PBEsol gives BaSnO₃ (barium tin oxide) (Pm3̄m) (cubic perovskite, ideal tensile test along [100], cell free to relax under zero stress in the other components) (remark: the same calculation in r2SCAN missed its lab check; in r2SCAN an instability sets in before the peak) a theoretical tensile strength, taken at the first true-stress peak of 19.7 GPa.

RPBE gives Cu (Fm-3m) (in tension along [211], other stresses relaxed) (remark: the same calculation in r2SCAN missed its lab check; in r2SCAN an instability sets in before the peak) a theoretical tensile strength, taken at the first true-stress peak of 11.8 GPa.

RPBE predicts that an ordered substitutional alloy with As occupying 1/16 of the Ge sites in Ge (Fd3̄m) (electrically neutral F4̄3m cell of Ge₁₅As, tensile test along [111], fully relaxed apart from the imposed strain) (remark: not checked against measurements; earlier instabilities weren't tested) has a theoretical tensile strength, taken at the first true-stress peak of 9.45 GPa, an engineering tensile strain at peak stress of 17.5 % and an ideal tensile strength change (σ_alloy − σ_host)/σ_host of -13.3 %.

PBEsol predicts that Al₃Sc intermetallic (Pm3̄m) (L1_2 structure, at 4 GPa hydrostatic pressure, uniaxial tension along [111], other stresses relaxed, stress and strain measured from the pressurized state) (remark: not checked against measurements; in r2SCAN an instability sets in before the peak) has a theoretical tensile strength, taken at the first true-stress peak of 20.6 GPa and an engineering tensile strain at peak stress of 30 %.